DFT results

With r2SCAN, we obtain for Li5MnN2 [Pmmm] a net magnetization of 0.00 μ_B/atom. With r2SCAN+rVV10, we obtain for tetragonal germanium(II) sulfide [I4/m] a net magnetization of 0.00 μ_B/atom. With r2SCAN+rVV10, we obtain for monoclinic Nb<sub>3</sub>HfSe<sub>2</sub> [P2<sub>1</sub>/m] a net magnetization of 0.00 μ_B/atom. With r2SCAN+D4, we obtain for monoclinic Bi<sub>2</sub>TeF<sub>4</sub> [Cm] a net magnetization of 0.00 μ_B/atom.